Computed values

| formula | space group | system | theory | remark | result |
|---|---|---|---|---|---|
| trigonal ZrS$_2$ (zirconium disulphide) | P-3m1 | 1T polytype, in shear on (0001) along [1-100], other stresses relaxed | optB88-vdW | the indices depend on the axes' setting, which may be turned 180° about c from the usual one | shear stress based on instantaneous area at a shear strain γ of 14% 0.37 GPa |
| tetragonal TiO$_2$ (titanium(IV) oxide) | P4$_2$/mnm | rutile-type structure, in shear on (001) along [010], other stresses relaxed | PBEsol | past the first instability in r2SCAN | shear stress based on instantaneous area at a shear strain γ of 33.2% 3.89 GPa; shear stress based on instantaneous area at a shear strain γ of 35% 6.09 GPa |
| cubic CoFe (equiatomic cobalt-iron) | Pm-3m | in shear on (110) along [001], other stresses relaxed | PBEsol | - | shear stress based on instantaneous area at a shear strain γ of 1.4% 2.04 GPa; shear stress based on instantaneous area at a shear strain γ of 3.5% 5.06 GPa; shear stress based on instantaneous area at a shear strain γ of 7% 9.79 GPa; shear stress based on instantaneous area at a shear strain γ of 10.5% 13.8 GPa; shear stress based on instantaneous area at a shear strain γ of 14% 16.9 GPa; shear stress based on instantaneous area at a shear strain γ of 17.5% 19.0 GPa |
| hexagonal WS$_2$ (tungsten(IV) sulfide) | P6$_3$/mmc | 2H polytype, in shear on (10-10) along [-12-10], other stresses relaxed | optB88-vdW | - | shear stress based on instantaneous area at a shear strain γ of 1.4% 1.24 GPa; shear stress based on instantaneous area at a shear strain γ of 3.5% 3.07 GPa; shear stress based on instantaneous area at a shear strain γ of 7% 5.93 GPa; shear stress based on instantaneous area at a shear strain γ of 10.5% 8.37 GPa |
| hexagonal Ti$_5$Si$_3$ (pentatitanium trisilicide) | P6$_3$/mcm | Mn5Si3-type structure, in shear on (01-10) along [2-1-10], other stresses relaxed | PBEsol | - | shear stress based on instantaneous area at a shear strain γ of 30.2% 21.1 GPa; shear stress based on instantaneous area at a shear strain γ of 30.6% 21.7 GPa |
| cubic CoAl (cobalt monoaluminide) | Pm-3m | in shear on (123) along [11-1], other stresses relaxed | RPBE | - | shear stress based on instantaneous area at a shear strain γ of 21% 15.0 GPa; shear stress based on instantaneous area at a shear strain γ of 24.5% 15.3 GPa; shear stress based on instantaneous area at a shear strain γ of 28% 15.2 GPa; shear stress based on instantaneous area at a shear strain γ of 31.5% 14.3 GPa |
| cubic Mo-Al compound Mo$_3$Al | Pm-3n | Cr3Si-type structure, in shear on (001) along [110], other stresses relaxed | PBEsol | - | shear stress based on instantaneous area at a shear strain γ of 21% 19.5 GPa; shear stress based on instantaneous area at a shear strain γ of 24.5% 21.3 GPa; shear stress based on instantaneous area at a shear strain γ of 28% 22.3 GPa; shear stress based on instantaneous area at a shear strain γ of 31.5% 22.6 GPa; shear stress based on instantaneous area at a shear strain γ of 35% 21.9 GPa |
| tetragonal SiO$_2$ (silicon(IV) oxide) | P4$_1$2$_1$2 | α-cristobalite structure, in shear on (010) along [100], other stresses relaxed | PBEsol | - | shear stress based on instantaneous area at a shear strain γ of 42% 10.7 GPa; shear stress based on instantaneous area at a shear strain γ of 45.5% 12.0 GPa; shear stress based on instantaneous area at a shear strain γ of 49% 13.4 GPa; shear stress based on instantaneous area at a shear strain γ of 52.5% 14.8 GPa |
| hexagonal TiB$_2$ (titanium diboride) | P6/mmm | AlB2-type structure, in shear on (0001) along [1-100], other stresses relaxed | RPBE | - | shear stress based on instantaneous area at a shear strain γ of 21% 39.1 GPa; shear stress based on instantaneous area at a shear strain γ of 24.5% 41.4 GPa; shear stress based on instantaneous area at a shear strain γ of 28% 42.6 GPa; shear stress based on instantaneous area at a shear strain γ of 31.5% 42.4 GPa; shear stress based on instantaneous area at a shear strain γ of 35% 41.3 GPa |
| hexagonal WC (tungsten monocarbide) | P-6m2 | WC-type structure, under a constant hydrostatic pressure of 8 GPa, in shear on (0001) along [1-100], other stresses relaxed, stress and strain counted from the hydrostatic state | r2SCAN | - | shear stress based on instantaneous area at a shear strain γ of 15.7% 39.3 GPa; shear stress based on instantaneous area at a shear strain γ of 17.5% 38.5 GPa; shear stress based on instantaneous area at a shear strain γ of 21% 35.1 GPa |
| cubic CoSi$_2$ (cobalt disilicide) | Fm-3m | fluorite-type structure, in shear on (111) along [1-10], other stresses relaxed | PBEsol | past the first instability in r2SCAN | shear stress based on instantaneous area at a shear strain γ of 33.7% 17.7 GPa; shear stress based on instantaneous area at a shear strain γ of 35% 17.6 GPa; shear stress based on instantaneous area at a shear strain γ of 35.9% 17.1 GPa; shear stress based on instantaneous area at a shear strain γ of 36.8% 16.3 GPa; shear stress based on instantaneous area at a shear strain γ of 38.5% 15.3 GPa |
| cubic CdS (cadmium monosulfide) | F-43m | in shear on (111) along [1-10], other stresses relaxed | r2SCAN | - | shear stress based on instantaneous area at a shear strain γ of 38.5% 2.12 GPa |
| RhSi | P213 | B20 structure, in shear on (001) along [110], other stresses relaxed | RPBE | - | shear stress based on instantaneous area at a shear strain γ of 1.4% 1.27 GPa; shear stress based on instantaneous area at a shear strain γ of 3.5% 3.16 GPa; shear stress based on instantaneous area at a shear strain γ of 7% 6.16 GPa; shear stress based on instantaneous area at a shear strain γ of 10.5% 8.85 GPa; shear stress based on instantaneous area at a shear strain γ of 14% 11.1 GPa; shear stress based on instantaneous area at a shear strain γ of 17.5% 12.8 GPa |
| InP (indium monophosphide) | F-43m | periodically ordered alloy containing 1 Be_In per 8 In lattice sites, neutral In7BeP8 cell of symmetry F-43m, in shear on (111) along [11-2], other stresses relaxed | RPBE | - | shear stress based on instantaneous area at a shear strain γ of 1.4% 0.30 GPa; shear stress based on instantaneous area at a shear strain γ of 3.5% 0.72 GPa; shear stress based on instantaneous area at a shear strain γ of 7% 1.40 GPa; shear stress based on instantaneous area at a shear strain γ of 10.5% 2.02 GPa; shear stress based on instantaneous area at a shear strain γ of 14% 2.58 GPa; shear stress based on instantaneous area at a shear strain γ of 17.5% 3.06 GPa |
| TaN | P-62m | ε-phase structure, in shear on (01-10) along [2-1-10], other stresses relaxed | PBEsol | - | shear stress based on instantaneous area at a shear strain γ of 1.4% 2.33 GPa; shear stress based on instantaneous area at a shear strain γ of 3.5% 5.81 GPa; shear stress based on instantaneous area at a shear strain γ of 7% 11.5 GPa; shear stress based on instantaneous area at a shear strain γ of 10.5% 16.9 GPa; shear stress based on instantaneous area at a shear strain γ of 14% 21.9 GPa; shear stress based on instantaneous area at a shear strain γ of 17.5% 26.6 GPa |
| NbP | I41md | NbAs-type structure, in shear on (001) along [110], other stresses relaxed | RPBE | - | shear stress based on instantaneous area at a shear strain γ of 21% 15.8 GPa; shear stress based on instantaneous area at a shear strain γ of 24.5% 15.4 GPa |
| Ge (germanium) | Fd-3m | periodically ordered alloy containing 1 S_Ge per 16 Ge lattice sites, neutral Ge15S cell of symmetry F-43m, in shear on (111) along [11-2], other stresses relaxed | RPBE | - | shear stress based on instantaneous area at a shear strain γ of 1.4% 0.34 GPa; shear stress based on instantaneous area at a shear strain γ of 3.5% 0.84 GPa; shear stress based on instantaneous area at a shear strain γ of 7% 1.57 GPa; shear stress based on instantaneous area at a shear strain γ of 10.5% 2.15 GPa; shear stress based on instantaneous area at a shear strain γ of 14% 2.61 GPa; shear stress based on instantaneous area at a shear strain γ of 17.5% 3.01 GPa |
| Sn | I41/amd | white-tin-type structure, in shear on (110) along [001], other stresses relaxed | r2SCAN | past the first instability in r2SCAN | shear stress based on instantaneous area at a shear strain γ of 10.5% 2.26 GPa; shear stress based on instantaneous area at a shear strain γ of 12.2% 2.33 GPa; shear stress based on instantaneous area at a shear strain γ of 14% 2.28 GPa; shear stress based on instantaneous area at a shear strain γ of 17.5% 1.80 GPa |
| rhombohedral Ga$_2$O$_3$ (gallium sesquioxide) | R-3c | corundum-type structure, in shear on (0001) along [2-1-10], other stresses relaxed | PBEsol | - | shear stress based on instantaneous area at a shear strain γ of 15.8% 9.43 GPa; shear stress based on instantaneous area at a shear strain γ of 16.6% 9.19 GPa; shear stress based on instantaneous area at a shear strain γ of 17.5% 4.74 GPa |
| InSb | F-43m | in shear on (111) along [1-10], other stresses relaxed | RPBE | - | shear stress based on instantaneous area at a shear strain γ of 1.4% 0.22 GPa; shear stress based on instantaneous area at a shear strain γ of 3.5% 0.53 GPa; shear stress based on instantaneous area at a shear strain γ of 7% 1.05 GPa; shear stress based on instantaneous area at a shear strain γ of 10.5% 1.52 GPa; shear stress based on instantaneous area at a shear strain γ of 14% 1.93 GPa; shear stress based on instantaneous area at a shear strain γ of 17.5% 2.27 GPa |
| hexagonal HfB$_2$ (hafnium diboride) | P6/mmm | AlB2-type structure, in shear on (10-10) along [-12-10], other stresses relaxed | r2SCAN | - | shear stress based on instantaneous area at a shear strain γ of 1.4% 3.89 GPa; shear stress based on instantaneous area at a shear strain γ of 3.5% 9.70 GPa; shear stress based on instantaneous area at a shear strain γ of 7% 19.1 GPa; shear stress based on instantaneous area at a shear strain γ of 10.5% 27.9 GPa; shear stress based on instantaneous area at a shear strain γ of 14% 35.1 GPa; shear stress based on instantaneous area at a shear strain γ of 17.5% 40.4 GPa |
| cubic InAs (indium monoarsenide) | F-43m | in shear on (001) along [110], other stresses relaxed | RPBE | - | shear stress based on instantaneous area at a shear strain γ of 1.4% 0.45 GPa; shear stress based on instantaneous area at a shear strain γ of 3.5% 1.12 GPa; shear stress based on instantaneous area at a shear strain γ of 7% 2.20 GPa; shear stress based on instantaneous area at a shear strain γ of 10.5% 3.22 GPa; shear stress based on instantaneous area at a shear strain γ of 14% 4.13 GPa; shear stress based on instantaneous area at a shear strain γ of 17.5% 4.89 GPa |
| MgAl2O4 | Fd-3m | spinel structure, in shear on (111) along [11-2], other stresses relaxed | RPBE | - | shear stress based on instantaneous area at a shear strain γ of 21% 8.97 GPa; shear stress based on instantaneous area at a shear strain γ of 24.5% 9.72 GPa; shear stress based on instantaneous area at a shear strain γ of 28% 10.6 GPa; shear stress based on instantaneous area at a shear strain γ of 31.5% 11.9 GPa |
| hexagonal BeO (beryllium monoxide) | P6$_3$mc | wurtzite structure, in shear on (0001) along [1-100], other stresses relaxed | PBEsol | - | shear stress based on instantaneous area at a shear strain γ of 21% 22.7 GPa; shear stress based on instantaneous area at a shear strain γ of 24.5% 24.5 GPa; shear stress based on instantaneous area at a shear strain γ of 28% 25.4 GPa; shear stress based on instantaneous area at a shear strain γ of 29.8% 25.5 GPa; shear stress based on instantaneous area at a shear strain γ of 30.6% 25.3 GPa; shear stress based on instantaneous area at a shear strain γ of 31.5% 24.4 GPa |
| HfC | Fm-3m | in shear on (111) along [11-2], other stresses relaxed | r2SCAN | past the first instability in r2SCAN | shear stress based on instantaneous area at a shear strain γ of 42% 56.6 GPa; shear stress based on instantaneous area at a shear strain γ of 45.5% 56.0 GPa; shear stress based on instantaneous area at a shear strain γ of 49% 54.8 GPa |
| tetragonal NbAl$_3$ (niobium trialuminide) | I4/mmm | D022 structure, in shear on (001) along [110], other stresses relaxed | r2SCAN | past the first instability in r2SCAN | shear stress based on instantaneous area at a shear strain γ of 21% 18.3 GPa; shear stress based on instantaneous area at a shear strain γ of 24.5% 18.8 GPa; shear stress based on instantaneous area at a shear strain γ of 28% 18.4 GPa |
| cubic BAs (boron monoarsenide) | F-43m | in shear on (001) along [110], other stresses relaxed | RPBE | - | shear stress based on instantaneous area at a shear strain γ of 21% 24.5 GPa; shear stress based on instantaneous area at a shear strain γ of 24.5% 25.8 GPa; shear stress based on instantaneous area at a shear strain γ of 25.5% 25.7 GPa; shear stress based on instantaneous area at a shear strain γ of 26.2% 25.6 GPa; shear stress based on instantaneous area at a shear strain γ of 27.1% 25.3 GPa; shear stress based on instantaneous area at a shear strain γ of 28% 22.3 GPa |
| cubic Al$_3$Sc (scandium trialuminide) | Pm-3m | L12 structure, in shear on (110) along [001], other stresses relaxed | PBEsol | - | shear stress based on instantaneous area at a shear strain γ of 21% 13.3 GPa |
| hexagonal SiC (carborundum) | P6$_3$mc | wurtzite structure, in shear on (0001) along [2-1-10], other stresses relaxed | r2SCAN | - | shear stress based on instantaneous area at a shear strain γ of 1.4% 2.32 GPa; shear stress based on instantaneous area at a shear strain γ of 3.5% 5.78 GPa; shear stress based on instantaneous area at a shear strain γ of 7% 11.4 GPa; shear stress based on instantaneous area at a shear strain γ of 10.5% 16.7 GPa; shear stress based on instantaneous area at a shear strain γ of 14% 21.6 GPa; shear stress based on instantaneous area at a shear strain γ of 17.5% 25.9 GPa |
| hexagonal Co (cobalt metal) | P6$_3$/mmc | under a constant hydrostatic tension of 2 GPa, in shear on (0001) along [1-100], other stresses relaxed, stress and strain counted from the hydrostatic state | PBEsol | - | shear stress based on instantaneous area at a shear strain γ of 1.4% 1.54 GPa; shear stress based on instantaneous area at a shear strain γ of 3.5% 3.76 GPa; shear stress based on instantaneous area at a shear strain γ of 7% 6.79 GPa; shear stress based on instantaneous area at a shear strain γ of 8.8% 7.54 GPa; shear stress based on instantaneous area at a shear strain γ of 9.3% 7.61 GPa; shear stress based on instantaneous area at a shear strain γ of 10.5% 7.37 GPa |
| orthorhombic Ag-Sn compound Ag$_3$Sn | Pmmn | D0a structure, axes b < c < a, in shear on (001) along [010], other stresses relaxed | r2SCAN | - | shear stress based on instantaneous area at a shear strain γ of 13.1% 2.41 GPa; shear stress based on instantaneous area at a shear strain γ of 14% 2.24 GPa |
| CuPd | Pm-3m | in shear on (110) along [1-11], other stresses relaxed | RPBE | so low a stress is rough, and there may be a later peak; past the first instability in r2SCAN | shear stress based on instantaneous area at a shear strain γ of 7% 0.98 GPa; shear stress based on instantaneous area at a shear strain γ of 8.8% 1.04 GPa; shear stress based on instantaneous area at a shear strain γ of 9.6% 1.06 GPa; shear stress based on instantaneous area at a shear strain γ of 10.5% 1.04 GPa; shear stress based on instantaneous area at a shear strain γ of 11.4% 1.03 GPa; shear stress based on instantaneous area at a shear strain γ of 12.2% 0.90 GPa |